Task: estimate the transition-state theory on ωB97M-V//r²SCAN+rVV10 result for the reaction [C5H7O2]* + Ti(NMe2)4 → NMe2* + [C5H7O2]Ti(NMe2)3 (Ti(NMe2)4 = tetrakis(dimethylamido)titanium) at a full inhibitor layer of acetylacetone (enol) (bound by Hacac + NH2* → C5H7O2* + NH3; 3.4 per nm²) on a-Si3N4 slab terminated by NH2 (4.3 nm⁻²) and NH (4.3 nm⁻²) (surface cell area 1.16 nm², p = 10 Pa) (remark: not checked against measurements; from a constrained structure, not a true saddle; its edge-sharing tetrahedra may be unusually reactive; one patch of a glass that a learned potential made; the final products' energy is unknown; the slab has a lower form; with estimated vibrations).
Answer: log10 of the net rate per site in s⁻¹ at 150 °C, for this reaction in the absence of competing ones -59.4, log10 of the net rate per site in s⁻¹ at 250 °C, for this reaction in the absence of competing ones -48.8 and log10 of the net rate per site in s⁻¹ at 350 °C, for this reaction in the absence of competing ones -41.6

Q: What does transition-state theory on HSE06-D3(BJ)//r²SCAN+rVV10 give for the reaction O-[C4H12NSi]* + HfCpCl3 → O-Hf(C5H5)Cl2* + [C4H12NSi]Cl (HfCpCl3 = trichloro(cyclopentadienyl)hafnium) at a full inhibitor layer of bis(dimethylamino)dimethylsilane (bound by SiMe2(NMe2)2 + H* → SiC4H12N* + C2H7N; 2.1 per nm²) on amorphous SiO2 with 4.1 OH/nm² (surface cell area 1.45 nm², p = 10 Pa) (remark: not checked against measurements; one patch of a glass that a learned potential made; the slab has a lower form; with estimated vibrations)?
A: The log10 of the net rate per site in s⁻¹ at 150 °C, for this reaction in the absence of competing ones is -22.5, the log10 of the net rate per site in s⁻¹ at 250 °C, for this reaction in the absence of competing ones is -18.7 and the log10 of the net rate per site in s⁻¹ at 350 °C, for this reaction in the absence of competing ones is -16.1.

Q: What does transition-state theory on optB88-vdW//r²SCAN+rVV10 give for the reaction Hf(NMe2)4 → C8H23HfN4* + H* (by C-H scission; Hf(NMe2)4 = tetrakis(dimethylamido)hafnium) at a full inhibitor layer of thiophene (bound by thiophene → C4H4S*; 2.7 per nm²) on clean W(110) surface (surface cell area 1.48 nm², p = 10 Pa) (remark: not checked against measurements; assumes that the H is carried off; with estimated vibrations)?
A: The log10 of the net rate per site in s⁻¹ at 150 °C, for this reaction in the absence of competing ones is -4.9, the log10 of the net rate per site in s⁻¹ at 250 °C, for this reaction in the absence of competing ones is -5.3 and the log10 of the net rate per site in s⁻¹ at 350 °C, for this reaction in the absence of competing ones is -5.5.

Task: estimate the transition-state theory on rev-vdW-DF2//r²SCAN+rVV10 result for the reaction H2 → H* + H* on bare NiAl(110) (0.92 nm² cell, gas at 10 Pa) (remark: r2SCAN+rVV10 missed its lab check on barriers; assumes that the H is carried off).
Answer: log10 of the net rate per site in s⁻¹ at 150 °C, for this reaction in the absence of competing ones 1.1, log10 of the net rate per site in s⁻¹ at 250 °C, for this reaction in the absence of competing ones 1.5, log10 of the net rate per site in s⁻¹ at 350 °C, for this reaction in the absence of competing ones 1.8 and log10 of the net rate per site in s⁻¹ at 450 °C, for this reaction in the absence of competing ones 2.1